| crystal | symmetry | theory | largest site-resolved magnetic moment [μ_B] | μ_0M_s [T] | spin polarization ratio at the Fermi energy (absolute value) [%] | energy of the lowest non-ferromagnetic order relative to the ferromagnetic state [meV per magnetic atom] |
|---|---|---|---|---|---|---|
| europium rhenium boride (EuRe₂B₆) | No. 71 | PBE | 6.47 | 0.80 | 33 | 8 |